Calculated properties

Q: What does r2SCAN give for orthorhombic Pd2Se3 (Pmmn, No. 59)?
A: The cell volume per atom is 24.9 Å^3/atom.

Q: What does r2SCAN0 give for Hf2TiO6 (P21/c)?
A: The heat of formation is -3.70 eV/atom.

Q: What does r2SCAN give for trigonal V6C5?
A: The second-highest principal plasma energy divided by the highest is 1, the solar absorptance of a flat surface is 42 %, the luminous transmittance in daylight (10 nm film) is 24 %, the plasmonic FOM (−Re ε/Im ε) at 633 nm is 0.04, the reflectivity at 633 nm is 56 % and the polarization-dependent reflectance difference (633 nm) is 4 points.

Q: What does r2SCAN give for the (010) surface of HoPt (Cmcm)?
A: The γ_surf is 1.17 J/m2.

Q: What does HSE06 give for orthorhombic K2WSe4 (potassium tetraselenotungstate) (Pnma, No. 62)?
A: The computed band gap E_g is 1.82 eV.

Q: What does MPB, on r2SCAN with the gap of HSE06 give for NaLa2TaO6 (P21/c)?
A: The minimum wavelength for anomalous GVD in a waveguide is 575 nm.

Task: estimate the r2SCAN result for R-niobium pentoxide (temperature: 80).
Answer: phonon thermal conductivity κ_ph in the direction where it is highest, from the Boltzmann equation with r2SCAN at 80 K 68.09 W m⁻¹ K⁻¹, isotropic average of the lattice thermal conductivity tensor at 80 K without isotopic disorder (phonon Boltzmann equation, r2SCAN meta-GGA) 57.79 W m⁻¹ K⁻¹, four-phonon scattering rate of heat-carrying phonons normalized to their total rate at 80 K (Boltzmann equation, r2SCAN functional) 2.9 %, phonon mean free path at 50% cumulative lattice thermal conductivity at 80 K (BTE, r2SCAN) 404.5 nm, r2SCAN-BTE κ_l ∥ a at 80 K 47.12 W m⁻¹ K⁻¹ and b-axis lattice thermal conductivity at 80 K from the Boltzmann transport equation with r2SCAN 68.09 W m⁻¹ K⁻¹

Q: What does r2SCAN+rVV10 give for tetragonal LiAcBi (P4/nmm, No. 129)?
A: The magnetic moment is 0.00 Bohr magnetons per atom.